Computed values

We ran HSE06 ΔSCF on r2SCAN+rVV10 geometries on a surface F atom (bonded to Hf; 0.5 Å below the adsorbate-free surface's top heavy atom) beside intact adsorbed BF3 on fluorinated (-111) surface of monoclinic HfO2 with 18.3 F atoms per nm² (areal coverage of 0.76 per square nanometer) (remark: its lab check passed, but had no case like this; the surface is metastable, as it has a lower form; a bond of the surface opens) and found that its core-level F 1s binding energy (from the vacuum level of the adsorbate-free surface, calibrated to one measured line) is 691.14 eV.